Computed values

[DFT-PBEsol] CaPtCu(211) slab [Imma]: work function Φ = 3.44 eV